Within transition-state theory on HSE06-D3(BJ)//r2SCAN+rVV10, the reaction [C4H9O3P]H* + RuO4 → [C4H9O3P]ORuO2(OH)* at a full inhibitor layer of butylphosphonic acid (bound by BuPO3H2 + OH* → PC4H10O3* + H2O; 3.4 per nm²) on non-crystalline SiO2 with 4.1 surface OH groups per square nanometer (1.45 nm² cell, gas at 10 Pa) (remark: not checked against measurements; its electronic state is in doubt; one patch of a glass that a learned potential made; the slab has a lower form; with estimated vibrations) is found to have a log10 of the net rate per site in s⁻¹ at 150 °C, ignoring competing reactions of -5.6, a log10 of the net rate per site in s⁻¹ at 250 °C, ignoring competing reactions of -4.4 and a log10 of the net rate per site in s⁻¹ at 350 °C, ignoring competing reactions of -3.5.